DFT results

crystal, case, functional, nearest surface Ru distance from adsorbate Si [angstrom], nearest surface Ru distance from adsorbate H [angstrom], length of the longest Si-H bond within the adsorbed species [angstrom]
SiH3 adsorbed on the Ru(0001) surface precovered with 11.8 × 10^14 O atoms/cm², supercell area of 1.02 nm², rev-vdW-DF2, 2.43, 1.75, 1.68